DFT results

bare Ru(0001), surface Ru atom (bonded to 9 Ru, and to C of the adsorbate; 0.1 Å above the adsorbate-free surface's top heavy atom; one of 2 alike) beside the adsorbed product of the step Co(C5H5)(CO)* → Co(C5H5)* + CO* (earlier: CoCp(CO)2 dissociates at its bond to CO), coverage 0.99 per nm² by RPBE ΔSCF on r2SCAN+rVV10 geometries (remark: its lab check passed, but had no case like this; not fully relaxed in its magnetic state; may be in another magnetic state; the product may have lower forms) → core-level Ru 3d5/2 binding energy (from the Fermi level, calibrated to one measured line) 279.93 eV, core-level Ru 3d5/2 binding-energy shift (relative to the substrate's own line) -0.07 eV
reaction HfCl₄(AsH₃)(g) → HfCl₃(AsH₃)(g) + Cl(g) by PBE0-D3(BJ)//ωB97X-D3(BJ) (remark: not checked against measurements) → bond dissociation energy at 0 K 5.06 eV
wurtzite GaN [P6₃mc], H–Mg defect pair (Hᵢ–Mg_Ga), charge state 0, Cs symmetry by DFT (r2SCAN) → bond length H-N (at the defect) 1.026 Å, distance H···N (to the nearest acceptor that the defect's H faces) 2.255 Å, net spin moment 0 μB
wurtzite CoO(0001) with 5.7 bridging OH per nm² (a model of native cobalt oxide), reaction OH* + aniline → NHPh* + H2O, 10 Pa gas pressure, 1.40 nm² cell by transition-state theory on optB88-vdW//r2SCAN+rVV10 (remark: r2SCAN+rVV10 missed its lab check on sticking probabilities; includes a rearrangement of the surface; this method nearly closes the oxide's gap) → Arrhenius activation energy of the reaction from the adsorbed state (250 °C) 0.65 eV, log10 of the rate constant of the reaction from the adsorbed state in s⁻¹ (250 °C) 6.4
the gas-phase reaction SiCl3(O2CH) → SiHCl3 + CO2 by transition-state theory on CCSD(T)//PBE0-D3(BJ) (remark: not checked against measurements) → log10 of the high-pressure rate constant in s⁻¹ (200 °C) -14.5, log10 of the high-pressure rate constant in s⁻¹ (300 °C) -9.7, log10 of the high-pressure rate constant in s⁻¹ (400 °C) -6.3
the reaction CHNH* → HCN* + H* on Mo(110) by harmonic transition-state theory on optB88-vdW//rev-vdW-DF2 (remark: the same calculation in rev-vdW-DF2 missed its lab check on barriers) → log10 of the forward rate constant in s⁻¹ (200 °C) 3.3, log10 of the forward rate constant in s⁻¹ (300 °C) 5.0, log10 of the forward rate constant in s⁻¹ (400 °C) 6.3, log10 of the backward rate constant in s⁻¹ (300 °C, per site at unit coverages) -1.9
wurtzite ZnO, Al-for-Zn substitution (AlZn), defect charge +1, conc. 1E20 cm-3, w/o free-carrier scattering, directional avg. by HSE06 (partly with r2SCAN force constants) + T-matrix and Boltzmann transport (remark: the same calculation in r2SCAN missed its lab check on dopants that give free carriers) → lattice thermal conductivity at 300 K (with only the defect's mass change) 50.1 W/(m K)
Si-O bond breaking by OH⁻(aq) in SiO₂ modeled as a Si(OH)₂F-OSi(OH)₃ cluster, 1 further explicit water, etchant at 1 mol/L, associative path by PBE0-D3(BJ)/SMD//B3LYP-D4 (remark: this method missed its lab check; with so few waters the separated reactants lie too high, so the etchant seems too reactive) → Gibbs energy of the reactant complex relative to the separated reactants (25 °C) -67.2 kJ/mol, Gibbs energy of the first transition state relative to the separated reactants (Si-O forms and H transfer, 25 °C) -21.3 kJ/mol, Gibbs energy of the intermediate relative to the separated reactants (adduct, 25 °C) -58.9 kJ/mol, Gibbs energy of the second transition state relative to the separated reactants (Si-O breaks, 25 °C) -21.8 kJ/mol, Gibbs energy of the product complex relative to the separated reactants (25 °C) -52.4 kJ/mol